Simulation summary

r2SCAN gives ZnCuIr2 (C2/m, No. 12) a hyperbolic bandwidth of 0.00 eV and an average interband dielectric loss factor ε″ over the 800–2500 nm band of 37.
r2SCAN gives AgPd4Ba2Ge3 (P-4m2, No. 115) a hyperbolic bandwidth of 0.00 eV and an average interband dielectric loss factor ε″ over the 800–2500 nm band of 32.
r2SCAN gives GaNi3Y2 (P63/mmc, No. 194) a hyperbolic bandwidth of 0.00 eV and an average interband dielectric loss factor ε″ over the 800–2500 nm band of 36.
r2SCAN gives ZnPdScY (P4mm, No. 99) a hyperbolic bandwidth of 0.00 eV and an average interband dielectric loss factor ε″ over the 800–2500 nm band of 32.
r2SCAN gives AgZnAl (Imm2) a hyperbolic bandwidth of 0.00 eV and an average interband dielectric loss factor ε″ over the 800–2500 nm band of 49.
r2SCAN gives AlZnIr2Y2 (Ibam, No. 72) a hyperbolic bandwidth of 0.00 eV and an average interband dielectric loss factor ε″ over the 800–2500 nm band of 33.
r2SCAN gives ZrNiGa5 (P4/mmm) a hyperbolic bandwidth of 0.00 eV and an average interband dielectric loss factor ε″ over the 800–2500 nm band of 33.
r2SCAN predicts that AlAg2La (Pnma, No. 62) has a hyperbolic bandwidth of 0.00 eV and an average interband dielectric loss factor ε″ over the 800–2500 nm band of 42.